| Compound | Case | Functional | Remark | Result |
|---|---|---|---|---|
| (101) face of alpha-cristobalite SiO$_{2}$ carrying 4.9 hydroxyls per square nanometre as single silanols | O atom (in C9H17HfN2O3; bonded to O and C; accepting an H bond from O) of the adsorbed product of the step O-Hf(C5H5)(NMe2)2* + O3 → O-Hf(NMe2)2(C5H5O3)* (earlier: HfCp(NMe2)3 binds at O-H and loses NMe2 as HNMe2), coverage 0.61 per nm² | r²SCAN+rVV10 | the product may have lower forms | interatomic distance between bonded O atoms 1.44 angstrom; O-C bond distance 1.45 angstrom; r(H···A) as hydrogen-bond acceptor from O–H 1.91 angstrom; vertical offset Δz from the highest non-H atom of the pre-adsorption surface 1.9 angstrom |
| amorphous Al$_{2}$O$_{3}$ with 7.2 OH groups/nm² | O atom (bonded to O and Al of the surface) of reacted atomic O (turned into HO2 (with OH from the slab, on Al)), coverage 0.90 per nm² | r²SCAN+rVV10 | one small patch, and a learned potential made the glass; the surface is metastable, as it has a lower form; other products may be lower | O–O bond length to the surface 1.46 angstrom; interatomic distance of the O-Al bond (adsorbate to substrate) 1.83 angstrom; vertical offset Δz from the highest non-H atom of the pre-adsorption surface -0.6 angstrom |
| hydroxylated monoclinic HfO2(-111), with 2.3 terminal OH and 2.3 bridging OH per nm² | O atom (in C9H17HfN2O3; bonded to O and C; one of 2 alike) of the adsorbed product of the step O-Hf(C5H5)(NMe2)2* + O3 → O-Hf(NMe2)2(C5H5O3)* (earlier: HfCp(NMe2)3 binds at O-H and loses NMe2 as HNMe2), coverage 0.76 per nm² | r²SCAN+rVV10 | the product may have lower forms | interatomic distance between bonded O atoms 1.44 angstrom; O-C bond distance 1.44 angstrom; vertical offset Δz from the highest non-H atom of the pre-adsorption surface 4.3 angstrom |
| bixbyite indium(III) oxide | defect pair of a Ga-on-In substitution and interstitial O ($\mathrm{Ga_{In}}$–$\mathrm{O_{i}}$), charge 0, C1 symmetry | DFT-r2SCAN | - | length of the defect's O-O bond 1.487 angstrom; total magnetic moment (spin contribution) 0 μ_B |